First-principles data

| Crystal | System | Method | Remark | Quadrupole coupling C_Q of ¹⁷O [MHz] | Field-gradient asymmetry η |
|---|---|---|---|---|---|
| low-density a-InGaZnO₄ model with ρ = 5.24 g·cm⁻³ | O atom (bonded to 2 In and 2 Zn at 1.90 to 2.34 Å), defect-free, quenched sample 8 | DFT (r2SCAN) | such values missed their lab check; a learned potential made the glass | -3.16 | 0.50 |